r2SCAN run on tetragonal Nb8Mn(110) slab (I4/mmm, No. 139) finished: work function φ = 4.55 eV
r2SCAN run on chalcopyrite ZnSnP2 (I-42d), (111) surface (remark: may be polar) finished: surface energy = 0.96 J/m^2
r2SCAN+DMFT at 600 K run on trigonal Sc2TiN3 (P-3m1, No. 164), double counting: following, bands: r2scan, kelvin: 600 finished: minimum of the magnetic-ion character at the VBM and at the CBM (DMFT, 0 if gapless or if the gap is set by a wide band) = 0.00 %
r2SCAN+U run on double perovskite Ba2MnWO6 finished: shear elastic modulus = 68 GPa, Young modulus = 175 GPa
diffusion Monte Carlo on cohesion (with LDA's fixed nodes) run on calcite-type AlBO3 (R-3c) finished: E_coh (DMC) = 6.63 eV/atom
r2SCAN run on tetragonal Sr2CuGaO3S (P4/nmm, No. 129) finished: heat of formation = -2.21 eV/atom
HSE06 run on orthorhombic ordered Hg0.25Zn0.75Se (Pmn2_1, No. 31) finished: volume = 24.6 Å3/atom
r2SCAN run on hexagonal Y5Ge3(11-22) slab (P6_3/mcm, No. 193) finished: work function φ = 3.24 eV
r2SCAN run on cubic Li3Bi finished: heat of formation = -0.63 eV/atom; vs experiment: formation enthalpy = -234 kJ/mol, or -0.607 eV/atom
r2SCAN run on orthorhombic LiCN (Pnma, No. 62) finished: bulk elastic modulus = 8 GPa
r2SCAN run on hexagonal CeZnSn (P6_3/mmc, No. 194) (remark: the magnetic order is undecided) finished: maximum magnetic moment on an individual atom = 1.09 μB, μ0M = 0.00 T, unsigned degree of spin polarisation at EF = 0.00 %, energy change from FM to the most stable non-FM ordering = -2 meV per magnetic atom
HSE06 run on trigonal Al2CS (P-3m1, No. 164) finished: calculated VBM–CBM gap = 3.40 eV
HSE06 run on triclinic As16S17 (P1, No. 1) finished: calculated VBM–CBM gap = 2.71 eV
r2SCAN run on trigonal MnFeGe (P-3m1, No. 164) finished: volume = 13.1 Å3/atom
r2SCAN0 run on trigonal Ba3P6O6N8 (P-3, No. 147) finished: heat of formation = -1.86 eV/atom
r2SCAN run on orthorhombic K2PbCl4 (Pbam, No. 55) finished: volume = 31.5 Å3/atom
r2SCAN run on rhombohedral ScAsO3 (R3m, No. 160) finished: shear elastic modulus = 33 GPa, Young modulus = 88 GPa
r2SCAN run on cubic MgRhSb (F-43m, No. 216) finished: net magnetization = 0.00 μ_B/atom
diffusion Monte Carlo on cohesion (with LDA's fixed nodes, against r2SCAN) run on CsSbO2 (C2/c) finished: DMC correction to E_coh = 0.03 eV/atom
r2SCAN run on ThCr2Si2-type BaCu2S2 finished: crystallographic density Dx = 5.71 g/cm^3, energy relative to the most stable decomposition products = 19 meV per atom, atomisation energy per atom = 4.26 eV/atom
PBEsol+DMFT at 600 K run on monoclinic MnCu5 (C2/m, No. 12), double counting: following, bands: pbesol, kelvin: 600 finished: minimum of the magnetic-ion character at the VBM and at the CBM (DMFT, 0 if gapless or if the gap is set by a wide band) = 0.00 %
r2SCANh run on orthorhombic CaSiN2 (Cmce, No. 64) finished: net magnetization = 0.00 μ_B/atom
r2SCAN run on LiSr2GaAs2F2 (P-4m2) finished: heat of formation = -2.21 eV/atom
the RPA on a second structure type (on r2SCAN's orbitals) run on wurtzite GaAs (P6_3mc, No. 186) finished: relative energy ΔE of the NaCl-type structure (RPA) = 392 meV per atom
HSE06 run on ZrGe2O6 (P-31m) finished: calculated Eg (direct) = 5.50 eV
r2SCAN run on orthorhombic TiPdSi (Pnma, No. 62) finished: shear elastic modulus = 94.3 GPa, Young modulus = 241 GPa
r2SCAN+rVV10 run on orthorhombic Ag3AsS4 (Pmn2_1, No. 31) finished: net magnetization = 0.00 μ_B/atom
r2SCAN run on tetragonal Fe6AlGe (P4/mmm, No. 123) finished: maximum magnetic moment on an individual atom = 2.70 μB, μ0M = 1.80 T, unsigned degree of spin polarisation at EF = 34 %, energy change from FM to the most stable non-FM ordering = 47 meV per magnetic atom
r2SCAN+U run on triclinic MgV2O2F6 (P1, No. 1) (remark: the magnetic order is undecided) finished: maximum magnetic moment on an individual atom = 0.77 μB, μ0M = 0.16 T, energy change from FM to the most stable non-FM ordering = 0.0 meV per magnetic atom
r2SCAN run on Sc2Ni2Sn (Cmmm), (010) surface, no spin finished: work function φ = 4.75 eV
PBEsol run on orthorhombic PdSn4 (Ccce, No. 68) finished: crystallographic density Dx = 8.20 g/cm^3, energy relative to the most stable decomposition products = -11 meV per atom, D(EF) = 0.33 per eV per atom
r2SCAN run on monoclinic NbNi15Sb4 (C2/m, No. 12) finished: volume = 12.4 Å3/atom